Within HSE06 hybrid DFT, hexagonal La₃MnAlS₇ [P6₃] (remark: not the ground state) is found to have a ΔHf of -2.02 eV/atom. orthorhombic Cr₂Co₃Ni₃S₈ [F222] was studied in r2SCAN meta-GGA (remark: doubtful), where its ΔHf equals -0.57 eV/atom. tetragonal SrPt₃Ga₄ [P4/mmm] was studied in DFT (PBEsol), where its ΔHf equals -0.72 eV/atom. InGeTe3 [P21/m] was studied in r2SCAN meta-GGA, where its ΔHf equals -0.16 eV/atom. orthorhombic Ba₅Se₄Te [Immm] was studied in r2SCAN meta-GGA, where its ΔHf equals -2.32 eV/atom. A two-dimensional (2D) nanosheet of trigonal Mg₂Ga₂S₂Se₃ [P3̄m1] (1 ML) was studied in PET-OMat-S+D3(BJ) (machine-learned potential), where its ΔHf equals -0.99 eV/atom. Within DFT-LDA, monoclinic CoPdNi₂Si₄ [Pm] (remark: doubtful: it includes the strain energy of another functional's geometry) is found to have a ΔHf of -0.61 eV/atom. Fe4Co3PtNi2 [P4mm] was studied in DFT (PBEsol), where its ΔHf equals 0.00 eV/atom. Within DFT (PBEsol), tetragonal ScNi₅Al₄ [P4/mmm] is found to have a ΔHf of -0.63 eV/atom. Within PET-OMAD-S (machine-learned potential), rhombohedral Ta₅Mo₂ [R3̄m] is found to have a ΔHf of -0.12 eV/atom. tetragonal gadolinium ditelluride [P4/nmm] was studied in MACE-MPA-0 (machine-learned potential), where its ΔHf equals -1.26 eV/atom. tetragonal TaWSi₄ [P4/mmm] was studied in HSE06 hybrid DFT (remark: doubtful: it includes the strain energy of another functional's geometry), where its ΔHf equals -0.41 eV/atom. Within DFT (PBEsol), Ca4H6BrCl [C2/m] is found to have a ΔHf of -1.06 eV/atom. tetragonal Eu₃Bi₂S₄F₄ [I4/mmm] was studied in HSE06+D3(BJ) (remark: doubtful: it includes the strain energy of another functional's geometry), where its ΔHf equals -2.47 eV/atom. Within DFT (PBEsol), orthorhombic CaLaNiCu [Amm2] is found to have a ΔHf of -0.16 eV/atom. Within PET-OMat-S (machine-learned potential), Li2CaY3S6 [C2/m] is found to have a ΔHf of -1.95 eV/atom. Within MACE-MPA-0 (machine-learned potential), orthorhombic TaCo₆Al₅ [Cmmm] is found to have a ΔHf of -0.55 eV/atom. ScCuSe2 [P2/m] was studied in MS1 (remark: doubtful: it includes the strain energy of another functional's geometry), where its ΔHf equals -1.14 eV/atom. tetragonal Cd₄ZnS₅ [I4̄] was studied in PET-OMat-S (machine-learned potential), where its ΔHf equals -0.68 eV/atom. orthorhombic W₂B₃ [Imm2] was studied in PET-MAD-S 1.6 (machine-learned potential), where its ΔHf equals -0.30 eV/atom. A two-dimensional (2D) nanosheet of monoclinic MgV₂Cl₆ [C2/m] (1 ML) was studied in HSE06+D3(BJ) (remark: not the ground state; doubtful: it includes the strain energy of another functional's geometry), where its ΔHf equals -1.87 eV/atom. Within SevenNet-l3i5 (machine-learned potential), hexagonal Ti₂FeAl₃ [P6₃/mmc] is found to have a ΔHf of -0.42 eV/atom. Within WC, trigonal YScPd₂Ga₂ [P3̄m1] (remark: doubtful: it includes the strain energy of another functional's geometry) is found to have a ΔHf of -0.89 eV/atom. Within BEEF-vdW, Pd3AgHg3 [C2/m] is found to have a ΔHf of -0.05 eV/atom. tetragonal Ag₂InGaTe₄ [I4̄2m] was studied in HSE06 hybrid DFT, where its ΔHf equals -0.39 eV/atom. triclinic Pt₂Te₂Se₅S₃ [P1] was studied in optB88-vdW (remark: doubtful: it includes the strain energy of another functional's geometry), where its ΔHf equals -0.15 eV/atom. A two-dimensional (2D) nanosheet of rhombohedral Zr₂TaSe₆ [R3̄] (1 ML) was studied in PET-OMat-S (machine-learned potential) (remark: doubtful: it includes the strain energy of another functional's geometry), where its ΔHf equals -1.15 eV/atom. Ti5WRu4 [P4/mmm] was studied in DFT (PBEsol), where its ΔHf equals -0.60 eV/atom. Within HSE06+D3(BJ), monoclinic NbPdTe₂ [P2₁/c] (remark: doubtful: it includes the strain energy of another functional's geometry) is found to have a ΔHf of -0.52 eV/atom. monoclinic Mo₂TaNb₃Al₂C₆ [Pm] was studied in BEEF-vdW (remark: doubtful: it includes the strain energy of another functional's geometry), where its ΔHf equals -0.22 eV/atom. Zr2TiC2 [C2/m] was studied in r2SCAN+SOC (remark: doubtful: it includes the strain energy of another functional's geometry), where its ΔHf equals -0.88 eV/atom. triclinic Bi₃Sb₃Se₄S₂Te₃ [P1] was studied in r2SCAN+D3(BJ), where its ΔHf equals -0.27 eV/atom.